## Sn₂Ge₂SeS₂Te in Pm, ordering with Pm symmetry, 44% of pairs unlike
WC results
remark: doubtful: it includes the strain energy of another functional's geometry
energy relative to the Pm ordering with 67% unlike pairs: -2.378 meV per atom